Calculated properties

## Si at the Σ13 (510) symmetric tilt grain boundary about [001] in fcc Cu, Cu substitutional site, 1.5 Å off the boundary plane, 1 solute/0.98 nm²
DFT (r2SCAN) results
remark: this method missed its lab check
segregation energy from a substitutional site in bulk Cu (negative if bound): -0.02 eV

## tetragonal (P42/nmc) ZrO2 with N on 1.56% and H on 1.56% of the anion sites, Zr32O62NH supercell, zero stress
DFT (LDA) results
remark: the same calculation in r2SCAN+rVV10 missed its lab check
mean static permittivity (at fixed strain): 39.4
lowest principal static permittivity (at fixed strain): 21.0
middle principal static permittivity (at fixed strain): 47.7
highest principal static permittivity (at fixed strain): 49.6

## *PH3 → *PH2 + *H on the Co/Si-terminated CoSi2(110) facet
r2SCAN+rVV10//rev-vdW-DF2 results
remark: the same calculation in rev-vdW-DF2 missed its lab check
activation barrier from the adsorbed reactant: 0.74 eV
energy of the transition state relative to the gas-phase reactant: -0.79 eV

## HfO2/SiO2 gate stack on Si0.75Ge0.25(001) biaxially strained to Si, Si atom (bonded to 1 H at 1.48 Å and 3 Si at 2.32 to 2.35 Å; bonded to the added H; 4.7 Å into the Si0.75Ge0.25 from the Si0.75Ge0.25/SiO2 interface at the channel's upper face) at N on Si's site with added H (charge 0; 3.2 Å into the Si0.75Ge0.25 from the Si0.75Ge0.25/SiO2 interface at the channel's upper face) in a stack
PBEsol ΔSCF on HSE06 geometries results
remark: atoms' shifts narrowly missed their lab check; one small model of the interface; the alloy is an ordered stand-in; the frozen core made Si's shifts 12% too large in test molecules
core-level Si 2p binding-energy shift (relative to the same atom without the defect): -0.33 eV
initial-state part of the Si 2p shift (relative to the same atom without the defect): -0.51 eV
final-state (screening) part of the Si 2p shift (relative to the same atom without the defect): 0.18 eV

## m-zirconium oxide, gallium–vacancy complex (GaZr–VO), charge -2, spin 1/2, on the O site with 3 Zr at a mean 2.09 Å, about C1 symmetry, nucleus: Zr with 7 O at 2.05 to 2.28 Å, 3.38 Å from the atom with the most spin
r2SCAN on HSE06 geometries results
remark: hardly checked against measurements for such a metal; much of the isotropic part may be the PAW potential's error; the isotropic part is numerically unsure by about 3 MHz; the orbital term is left out, and may be large; the isotropic part lacks core polarization; in a test radical the isotropic part was over 25% off the all-electron value
isotropic ⁹¹Zr hyperfine coupling a: 8.80 MHz

## fully H-covered Si(110) (one terminal H per top Si), Si atom (in SiH3; bonded to 3 H, and to Si of the surface) of the adsorbed product of the step Si-H* + SiH3(NiPr2) → Si-SiH3* + HNiPr2, 0.80 nm⁻² coverage
r2SCAN ΔSCF on r2SCAN+rVV10 geometries results
remark: not checked against measurements; the product may have lower forms
core-level Si 2p3/2 binding-energy shift (relative to Si bonded to 3 H and N in gaseous SiH3(NiPr2)): -1.68 eV
initial-state part of the Si 2p3/2 shift (relative to Si bonded to 3 H and N in gaseous SiH3(NiPr2)): 0.36 eV
final-state (screening) part of the Si 2p3/2 shift (relative to Si bonded to 3 H and N in gaseous SiH3(NiPr2)): -2.04 eV

## amorphous In-Zn oxide (In:Zn = 1:2), O atom (neighbours Zn at 1.92 Å (which has 4 O), In at 2.03 Å (5 O), In at 2.08 Å (6 O)), defect-free, quenched sample 2, 1 eV broadening, energy scale calibrated to ZnO's measured peak
r2SCAN with half a core hole results
remark: such values missed their lab check; a learned potential made the glass
onset of the O K-edge absorption (where the cross-section reaches 0.25 Mb): 531.14 eV
centroid of the O K-edge absorption (over 528 to 548 eV): 538.61 eV
peak energy of the O K-edge absorption (1st of 3 peaks): 533.1 eV
peak energy of the O K-edge absorption (2nd of 3 peaks): 536.8 eV
peak energy of the O K-edge absorption (3rd of 3 peaks): 539.9 eV

## the aqueous cleavage of the In-N bond of In(OH)2(H2O)-NHIn(OH)2(H2O) (a cluster model of InN) by HF, 3 further explicit waters, etchant at 1 mol/L, a path on which the metal first binds the new group
LC-ωPBE-D3(BJ)/SMD//B3LYP-D4 results
remark: this method missed its lab check; the change with temperature is unreliable; the metal has fewer neighbors than in many solids, so may react far more easily than its film; the metal may hold too few waters; ωB97M-V's barriers on metals are below measured ones; forms with a further bridge, which can be much lower, were left out
log10 of the Eyring rate per bond in s⁻¹ (80 °C, 1 mol/L of etchant): 4.0